- Ga3AlPSb3 (Amm2), Si substituting for Sb (next to 4 Ga), 1 in 12: r2SCAN substitution energy 0.78 eV